DFT results

r²SCAN+rVV10 gives SrHgCl6 (space group P-1, #2) a Hg quadrupolar coupling constant CQ (absolute value) of 440 MHz and a highest Hg NQR frequency of 225 MHz.

DFT (r2SCAN) predicts that V3Rh2Ir (space group Ima2, #46) has an electric field gradient Vzz at Ir of 4.05 ×10²¹ V/m², a quadrupole asymmetry parameter for iridium of 0.17, an Ir quadrupolar coupling constant CQ (absolute value) of 80.0 MHz and a highest Ir NQR frequency of 40.2 MHz.